Computed values

With HSE06, we obtain for In substituting for Al in AlN (P42/mnm) (1 in 32) a substitution energy of 3.7 eV.
Calculations on the Pb_Si defect in tetragonal Cu4Nb5Si4 (I4/m) (1 in every 12 substituted) with PET-OMat-S (machine-learned potential) yield a substitution energy of 3.4 eV.
Calculations on P substituting for Se (3-fold site) in Bi10Se3 (R-3m) (1 in 12) with PET-MAD-S 1.6+D3(BJ) (machine-learned potential) yield a substitution energy of 0.8 eV.
Calculations on the As_Ge defect in monoclinic ordered Ge0.125Si0.875 (P2/c) (1 in every 4 substituted) with HSE06 (remark: doubtful: it includes the strain energy of another functional's geometry) yield a substitution energy of 0.6 eV.
With MS-PBEl, we obtain for the As_Te defect (next to 4 Hg) in tetragonal ordered Cd0.2Hg0.8Te (I-4) (1 in every 15 substituted) (remark: doubtful: it includes the strain energy of another functional's geometry) a substitution energy of 1.0 eV.
Calculations on Zr substituting for Lu in LuCuO2 (R-3m) (1 in 7) with PBEsol (remark: doubtful) yield a substitution energy of 1.8 eV.
Calculations on the Ga_In defect in orthorhombic In2Pt8P (Cmmm) (1 in every 6 substituted) with PBEsol yield a substitution energy of -0.1 eV.
Calculations on the Ti_Zr defect in rhombohedral ZrScP2 (R-3m) (1 in every 7 substituted) with PET-OMat-S (machine-learned potential) yield a substitution energy of 0.7 eV.